DFT results

Compound & System & Functional & Remark & ⁶⁷Zn quadrupolar coupling constant C_Q [MHz] \\
\hline
a-InGaZnO4 (cooling rate 3 K/ps) & Zn atom (bonded to 4 O; 3.23 Å from the defect) at an O vacancy holding one H (charge -1; as H on metal; the missing O was bonded to 3 In; nearest metals In at 1.6 Å, In at 2.1 Å, In at 2.2 Å, Ga at 2.9 Å and Ga at 3.5 Å) & HSE06 on r2SCAN geometries & such values missed their lab check; a learned potential made the glass; metals trap two of the electrons, and in HSE06 such forms are almost never as stable as charge +1 & -28.3 \\